When a pair made of the N interstitial and an Al monovacancy in Al₃Zr in No. 139 (vacancy on the 4e Al site, D023 structure) is calculated with RPBE (remark: not checked against measurements), the formation energy relative to the most stable N site in the extreme Al-rich limit, where a native defect has zero formation energy is 1.67 eV, the formation energy relative to the most stable N site in the extreme Zr-rich limit, where a native defect has zero formation energy is 0.13 eV and the E_f − E_f,min for N sites at mid-range chemical potentials is 0.54 eV.